First-principles data

Within r2SCAN, NiCoFe2 (Imm2) (remark: doubtful: it includes the strain energy of another functional's geometry) is found to have an enthalpy of formation of 0.0 eV/atom.
Mg3CdSe2Te2 (Cmm2) was studied in PET-OMAD-S+D3(BJ) (machine-learned potential), where its enthalpy of formation equals -0.8 eV/atom.
Ga4SbAs3 (P-43m) was studied in PBE, where its enthalpy of formation equals -0.3 eV/atom.
LaYO3 (P-3m1) was studied in PBE+rVV10L (remark: doubtful: it includes the strain energy of another functional's geometry), where its enthalpy of formation equals -3.5 eV/atom.
ZrW2HfSi4 (Pm) was studied in r2SCAN+SOC (remark: doubtful: it includes the strain energy of another functional's geometry), where its enthalpy of formation equals -0.4 eV/atom.
Within PET-OMat-S (machine-learned potential), BiTlTe2 (R-3m) is found to have an enthalpy of formation of -0.3 eV/atom.
SiGe (Iba2) was studied in r2SCAN, where its enthalpy of formation equals 0.2 eV/atom.
pyrochlore La2Ti2O7 (Fd-3m) was studied in PBE (remark: doubtful: it includes the strain energy of another functional's geometry), where its enthalpy of formation equals -3.3 eV/atom.
Within PET-OMAD-S+D3(BJ) (machine-learned potential), an atomically thin sheet of Bi4SSeTe4 (C2/m) (1 layer) is found to have an enthalpy of formation of -0.2 eV/atom.
Within SevenNet-l3i5 (machine-learned potential), NiRuSi2 (P4/mmm) is found to have an enthalpy of formation of -0.5 eV/atom.
MoW2S4Se2 (Cm) was studied in r2SCAN+D3(BJ), where its enthalpy of formation equals -0.9 eV/atom.
Within MACE-MPA-0+D3(BJ) (machine-learned potential), Al2BaB2O7 (R32) is found to have an enthalpy of formation of -3.0 eV/atom.
AgYTe2 (P-421m) was studied in MACE-MPA-0 (machine-learned potential), where its enthalpy of formation equals -1.0 eV/atom.
Within PBE, Ni3Sn2Sb2 (C2/m) is found to have an enthalpy of formation of -0.2 eV/atom.
Co2Mo3Si3 (Cmcm) was studied in PBEsol (remark: doubtful: it includes the strain energy of another functional's geometry), where its enthalpy of formation equals -0.4 eV/atom.
Within PBE+D3, CsRbO2 (Imm2) (remark: doubtful: it includes the strain energy of another functional's geometry) is found to have an enthalpy of formation of -1.1 eV/atom.